Computed values

1. Ba$_3$Lu$_2$MoO$_9$ (P$\bar{3}$m1): DD-r2SCANH with spin-orbit coupling computed VBM–CBM gap 3.66 eV
2. Ga4SnSb2Te (I-4), temperature: 600, bands: hse06, carriers: electrons, doping: 19: strained cells' levels (r2SCAN, without spin-orbit coupling) deformation potential Ξ of the conduction band 5.1 eV
3. CuGaAl$_4$Se$_8$ (P$\bar{4}$2m): r2SCAN formation energy -0.87 eV atom⁻¹
4. Nb$_3$N$_2$ (R$\bar{3}$c): r2SCAN (remark: without scattering by electrons; metallic, and in good metals electrons carry most of the heat; the lattice part leaves out scattering by electrons, so may be too high) Wiedemann–Franz electronic thermal conductivity at 300 K 16.00 W/mK, lattice thermal conductivity along the a axis at 300 K from the Boltzmann transport equation with r2SCAN 57.86 W/mK, b-axis lattice thermal conductivity at 300 K from the Boltzmann transport equation with r2SCAN 57.86 W/mK, κ$_L$ along c at 300 K (r2SCAN-BTE) 57.36 W/mK, lattice contribution to the thermal conductivity at 300 K (directional average, single isotope per element, r2SCAN + BTE) 57.74 W/mK, largest eigenvalue of κ$_{lat}$ (r2SCAN, phonon BTE, T = 300 K) 57.86 W/mK